We ran r²SCAN on P diffusion along the coincidence interface of Rh(111) with O-terminated α-quartz SiO2(0001) (matched at 13:4 surface cells, rotated by 13.9°, SiO2 strained by -1.5% and -1.5%) (remark: this method missed its lab check; an idealized interface; metastable, as the host can rebuild around the defect) and found that its energy of the P interstitial or interstitialcy above the most stable state of P there is 0.00 eV.